{"formula": "polar orthorhombic HfO2 (space group Pca2_1) with 6.25% of the cations replaced by La and 6.25% by P", "case": "cell and ions relaxed to zero stress, single Hf28La2P2O64 SQS cell", "xc": "r2SCAN+rVV10", "remark": "not checked against measurements; the polar phase is strongly distorted", "Hill average of the bulk modulus, K_H [GPa]": 181, "shear modulus (Voigt–Reuss–Hill average) [GPa]": 71}
{"formula": "polar orthorhombic Hf0.5Zr0.5O2 (space group Pca2_1) with 3.12% of the cations replaced by Ba and 6.25% by Ta", "case": "cell and ions relaxed to zero stress, single Zr15Hf14Ta2BaO64 SQS cell", "xc": "PBEsol", "remark": "not checked against measurements", "Hill average of the bulk modulus, K_H [GPa]": 200, "shear modulus (Voigt–Reuss–Hill average) [GPa]": 101}
{"formula": "Y,Gd-codoped polar orthorhombic (Pca2_1) ZrO2 with Y on 3.12% and Gd on 3.12% of the cation sites and compensating vacancies on 1.56% of the O sites", "case": "cell and ions relaxed to zero stress, single Zr30YGdO63 SQS cell", "xc": "r²SCAN", "remark": "not checked against measurements", "Hill average of the bulk modulus, K_H [GPa]": 199, "shear modulus (Voigt–Reuss–Hill average) [GPa]": 97}
{"formula": "polar orthorhombic (Pca21) HfO2 with Eu on 18.8% of the cation sites and compensating vacancies on 4.69% of the O sites", "case": "stress-free, one quasi-random Hf26Eu6O61 cell", "xc": "LDA", "remark": "not checked against measurements; the polar phase is strongly distorted; a more distorted form of the stress-free polar phase is lower", "Hill average of the bulk modulus, K_H [GPa]": 209, "shear modulus (Voigt–Reuss–Hill average) [GPa]": 84}
{"formula": "P42/nmc-phase Hf0.75Zr0.25O2 whose cation sites are 6.25% Mg and whose O sites are 3.12% vacant, the vacancies compensating the dopant", "case": "cell and ions relaxed to zero stress, single Hf23Zr7Mg2O62 SQS cell", "xc": "r2SCAN+rVV10", "remark": "not checked against measurements; the tetragonal cell is distorted, and is tetragonal only on average", "Hill average of the bulk modulus, K_H [GPa]": 182, "shear modulus (Voigt–Reuss–Hill average) [GPa]": 78}
{"formula": "t-phase ZrO2 (space group P42/nmc) with 6.25 cation% Mg and 12.5 cation% Nb", "case": "cell and ions relaxed to zero stress, single Zr26Nb4Mg2O64 SQS cell", "xc": "r2SCAN+rVV10", "remark": "not checked against measurements", "Hill average of the bulk modulus, K_H [GPa]": 183, "shear modulus (Voigt–Reuss–Hill average) [GPa]": 58}
{"formula": "t-phase ZrO2 (space group P42/nmc) with 3.12 cation% Si and 3.12 cation% Ce", "case": "cell and ions relaxed to zero stress, single Zr30SiCeO64 SQS cell", "xc": "r2SCAN+rVV10", "remark": "not checked against measurements", "Hill average of the bulk modulus, K_H [GPa]": 189, "shear modulus (Voigt–Reuss–Hill average) [GPa]": 65}
{"formula": "P42/nmc-phase ZrO2 whose cation sites are 6.25% Ho and whose O sites are 1.56% vacant, the vacancies compensating the dopant", "case": "cell and ions relaxed to zero stress, single Zr30Ho2O63 SQS cell", "xc": "r2SCAN+rVV10", "remark": "not checked against measurements", "Hill average of the bulk modulus, K_H [GPa]": 194, "shear modulus (Voigt–Reuss–Hill average) [GPa]": 78}
{"formula": "polar orthorhombic (Pca21) Hf0.5Zr0.5O2 with Y on 12.5% of the cation sites and Mo on 6.25% of the cation sites", "case": "stress-free, one quasi-random Hf13Zr13Y4Mo2O64 cell", "xc": "LDA", "remark": "not checked against measurements", "Hill average of the bulk modulus, K_H [GPa]": 203, "shear modulus (Voigt–Reuss–Hill average) [GPa]": 99}
{"formula": "polar orthorhombic (Pca21) HfO2 with Y on 12.5% of the cation sites, Ge on 6.25% of the cation sites and compensating vacancies on 3.12% of the O sites", "case": "stress-free, one quasi-random Hf26Y4Ge2O62 cell", "xc": "HSE06", "remark": "not checked against measurements", "Hill average of the bulk modulus, K_H [GPa]": 185, "shear modulus (Voigt–Reuss–Hill average) [GPa]": 89}
{"formula": "La,Sc-codoped polar orthorhombic (Pca2_1) ZrO2 with La on 3.12% and Sc on 3.12% of the cation sites and compensating vacancies on 1.56% of the O sites", "case": "cell and ions relaxed to zero stress, single Zr30LaScO63 SQS cell", "xc": "r²SCAN", "remark": "not checked against measurements", "Hill average of the bulk modulus, K_H [GPa]": 195, "shear modulus (Voigt–Reuss–Hill average) [GPa]": 99}
{"formula": "polar Pca2₁ phase of ZrO2 with 6.25 cat.% Tm and compensating vacancies on 1.56% of O sites", "case": "cell and ions relaxed to zero stress, single Zr30Tm2O63 SQS cell", "xc": "PBEsol", "remark": "not checked against measurements", "Hill average of the bulk modulus, K_H [GPa]": 204, "shear modulus (Voigt–Reuss–Hill average) [GPa]": 95}
{"formula": "t-phase Hf0.5Zr0.5O2 (space group P42/nmc) with 9.38 cation% La and 9.38 cation% V", "case": "cell and ions relaxed to zero stress, single Hf13Zr13La3V3O64 SQS cell", "xc": "r2SCAN+rVV10", "remark": "not checked against measurements; the tetragonal cell is distorted, and is tetragonal only on average", "Hill average of the bulk modulus, K_H [GPa]": 179, "shear modulus (Voigt–Reuss–Hill average) [GPa]": 49}
{"formula": "polar Pca2₁ phase of Hf0.5Zr0.5O2 with 6.25 cat.% Tb and compensating vacancies on 1.56% of O sites", "case": "cell and ions relaxed to zero stress, single Hf15Zr15Tb2O63 SQS cell", "xc": "r²SCAN", "remark": "not checked against measurements", "Hill average of the bulk modulus, K_H [GPa]": 206, "shear modulus (Voigt–Reuss–Hill average) [GPa]": 102}
{"formula": "polar Pca2₁ phase of Hf0.75Zr0.25O2 with 3.12 cat.% Ca and compensating vacancies on 1.56% of O sites", "case": "cell and ions relaxed to zero stress, single Hf23Zr8CaO63 SQS cell", "xc": "r²SCAN", "remark": "not checked against measurements", "Hill average of the bulk modulus, K_H [GPa]": 212, "shear modulus (Voigt–Reuss–Hill average) [GPa]": 108}
{"formula": "polar orthorhombic Hf0.5Zr0.5O2 (space group Pca2_1) with 12.5% of the cations replaced by La and 6.25% by Mo", "case": "cell and ions relaxed to zero stress, single Hf13Zr13La4Mo2O64 SQS cell", "xc": "r2SCAN+rVV10", "remark": "not checked against measurements; uncertain, as one strain is very soft", "Hill average of the bulk modulus, K_H [GPa]": 174, "shear modulus (Voigt–Reuss–Hill average) [GPa]": 81}
{"formula": "HfO2 (polar orthorhombic, No. 29) doped with Al on 6.25% of cation sites and H on 3.12% of anion sites", "case": "cell and ions relaxed to zero stress, single Hf30Al2O62H2 SQS cell", "xc": "r²SCAN", "remark": "not checked against measurements", "Hill average of the bulk modulus, K_H [GPa]": 206, "shear modulus (Voigt–Reuss–Hill average) [GPa]": 107}
{"formula": "polar orthorhombic HfO2 (space group Pca2_1) with 6.25% of the cations replaced by Ca and 6.25% by W", "case": "cell and ions relaxed to zero stress, single Hf28Ca2W2O64 SQS cell", "xc": "r2SCAN+rVV10", "remark": "not checked against measurements", "Hill average of the bulk modulus, K_H [GPa]": 209, "shear modulus (Voigt–Reuss–Hill average) [GPa]": 111}
{"formula": "P42/nmc-phase Hf0.25Zr0.75O2 whose cation sites are 12.5% Sc and whose O sites are 3.12% vacant, the vacancies compensating the dopant", "case": "cell and ions relaxed to zero stress, single Zr21Hf7Sc4O62 SQS cell", "xc": "r2SCAN+rVV10", "remark": "not checked against measurements", "Hill average of the bulk modulus, K_H [GPa]": 189, "shear modulus (Voigt–Reuss–Hill average) [GPa]": 73}
{"formula": "polar orthorhombic (Pca21) HfO2 with Sr on 6.25% of the cation sites and Mo on 6.25% of the cation sites", "case": "stress-free, one quasi-random Hf28Sr2Mo2O64 cell", "xc": "r²SCAN", "remark": "not checked against measurements; uncertain, as one strain is very soft", "Hill average of the bulk modulus, K_H [GPa]": 170, "shear modulus (Voigt–Reuss–Hill average) [GPa]": 96}
{"formula": "monoclinic P21/c HfO2 co-doped with Sr (3.12%) and Ta (6.25%) on the cation sublattice", "case": "cell and ions relaxed to zero stress, single Hf29Ta2SrO64 SQS cell", "xc": "r2SCAN+rVV10", "remark": "not checked against measurements", "Hill average of the bulk modulus, K_H [GPa]": 182, "shear modulus (Voigt–Reuss–Hill average) [GPa]": 101}
{"formula": "polar orthorhombic ZrO2 (space group Pca2_1) with 12.5% of the cations replaced by Sc and 6.25% by Mo", "case": "cell and ions relaxed to zero stress, single Zr26Sc4Mo2O64 SQS cell", "xc": "PBEsol", "remark": "not checked against measurements; uncertain, as one strain is very soft", "Hill average of the bulk modulus, K_H [GPa]": 177, "shear modulus (Voigt–Reuss–Hill average) [GPa]": 92}
{"formula": "polar orthorhombic Hf0.5Zr0.5O2 (space group Pca2_1) with 6.25% of the cations replaced by La and 3.12% by W", "case": "cell and ions relaxed to zero stress, single Zr15Hf14La2WO64 SQS cell", "xc": "HSE06", "remark": "not checked against measurements", "Hill average of the bulk modulus, K_H [GPa]": 157, "shear modulus (Voigt–Reuss–Hill average) [GPa]": 93}
{"formula": "monoclinic (P21/c) HfO2 with Ca on 6.25% of the cation sites and Nb on 12.5% of the cation sites", "case": "stress-free, one quasi-random Hf26Nb4Ca2O64 cell", "xc": "r2SCAN+rVV10", "remark": "not checked against measurements", "Hill average of the bulk modulus, K_H [GPa]": 181, "shear modulus (Voigt–Reuss–Hill average) [GPa]": 99}
{"formula": "polar Pca2₁ phase of HfO2 with 6.25 cat.% Na and compensating vacancies on 4.69% of O sites", "case": "cell and ions relaxed to zero stress, single Hf30Na2O61 SQS cell", "xc": "HSE06", "remark": "not checked against measurements; the polar phase is strongly distorted", "Hill average of the bulk modulus, K_H [GPa]": 192, "shear modulus (Voigt–Reuss–Hill average) [GPa]": 89}
{"formula": "polar orthorhombic Hf0.5Zr0.5O2 (space group Pca2_1) with 9.38% of the cations replaced by Y and 9.38% by V", "case": "cell and ions relaxed to zero stress, single Hf13Zr13Y3V3O64 SQS cell", "xc": "PBEsol", "remark": "not checked against measurements; the polar phase is strongly distorted; uncertain, as one strain is very soft", "Hill average of the bulk modulus, K_H [GPa]": 132, "shear modulus (Voigt–Reuss–Hill average) [GPa]": 47}
{"formula": "polar orthorhombic (Pca21) HfO2 with Mg on 3.12% of the cation sites, compensating vacancies on 1.56% of the O sites and uncompensated vacancies on 1.56% of the O sites", "case": "stress-free, one quasi-random Hf31MgO62 cell", "xc": "LDA", "remark": "not checked against measurements", "Hill average of the bulk modulus, K_H [GPa]": 228, "shear modulus (Voigt–Reuss–Hill average) [GPa]": 110}